DFT results

formula; space group; method; enthalpy of formation [eV atom⁻¹]
Si3Sb4; No. 176; r²SCAN+SOC; 0.42